GGA-PBEsol gives the (001) Ba3Ga2Si4 surface (C2/m) (film thickness 8.8 Å) a specific surface energy of 0.64 J m⁻².

rev-vdW-DF2 gives a palladium-on-platinum substitution in skutterudite BaPt4Ge12 (1/8 substitution) a substitution energy of 0.47 eV.

r²SCAN gives Cl substituting for Br (next to 3 Mn) in MnFeBr4 (R-3m) (1 in 16) a spin polarization around the Fermi energy of -99.95 %, a total spin moment per cell of 36 μ_B and a maximum site-projected spin moment of 4.596 μ_B.

r2SCAN+D3(BJ) gives Hf2TiPtS8 (P2/m) a strong-absorption edge at α = 10 × 10⁴ cm⁻¹ of 1.291 eV, a 589 nm reflectivity of 34.89 %, a refractive index n (λ = 589 nm) of 3.800, an optical extinction coefficient at a wavelength of 589 nm of 0.555, a refractive index n (λ = 193 nm) of 2.185 and an optical extinction coefficient at a wavelength of 193 nm of 1.454.